## tetragonal Ti2NbSn (#123), Mo_Ti defect, 1/16 substitution
DFT-HSE06 results
energy of substitution: 0.36 eV

## tetragonal Cu2ZnSnS4 (#82), Bi_S defect, 1/16 substitution
MS1 results
remark: doubtful: it includes the strain energy of another functional's geometry
energy of substitution: 2.15 eV

## tetragonal RuRhGa2 (#123), Au_Rh defect, 1/8 substitution
PET-MAD-S 1.6 (machine-learned potential) results
energy of substitution: 1.20 eV

## monoclinic Hf4Pt3Au (#6), Pd_Au defect, 1/4 substitution
r2SCAN+rVV10 results
energy of substitution: -0.31 eV

## orthorhombic Zn2GaNO2 (#36), Pb_Ga defect, 1/6 substitution
DFT (LDA) results
remark: doubtful: it includes the strain energy of another functional's geometry
energy of substitution: 3.81 eV

## hexagonal CaPd2Sn (#194), Pb_Sn defect, 1/8 substitution
r2SCAN+SOC results
energy of substitution: 0.61 eV

## tetragonal CuO (#131), Ag_Cu defect, 1/16 substitution
BEEF-vdW results
remark: doubtful: it includes the strain energy of another functional's geometry
energy of substitution: 1.02 eV

## zinc-blende BeSe, Sn_Be defect, 1/16 substitution
DFT-PBEsol results
energy of substitution: 3.31 eV

## monoclinic La2Ag3Cu2 (#12), Pb_Ag defect (11-fold site), 1/12 substitution
DFT-PBEsol results
energy of substitution: -0.10 eV

## monoclinic Hf5C4N (#12), Mo_Hf defect (site 1 of 3), 1/15 substitution
MACE-MPA-0 (machine-learned potential) results
energy of substitution: 2.67 eV

## tetragonal Zr4NiCu (#97), Ta_Zr defect, 1/16 substitution
SOGGA results
remark: doubtful: it includes the strain energy of another functional's geometry
energy of substitution: 0.43 eV

## tetragonal Y2RuNi3Ga4 (#115), Al_Ga defect (site 2 of 3), 1/16 substitution
DFT-PBEsol results
energy of substitution: -0.02 eV

## tetragonal Co2AlGe (#123), In_Ge defect, 1/8 substitution
PET-OMat-S (machine-learned potential) results
energy of substitution: 0.68 eV

## lautite (CuAsS) (#62), P_As defect, 1/16 substitution
DFT-r2SCAN results
energy of substitution: -0.10 eV

## Au4In7Bi (P-43m), Cd substituting for In (site 1 of 3), 1 in 14
r2SCAN+SOC results
remark: doubtful: it includes the strain energy of another functional's geometry
energy of substitution: 0.01 eV

## wurtzite AlN (P63mc), V substituting for Al, 1 in 36
DFT-r2SCAN results
energy of substitution: 2.12 eV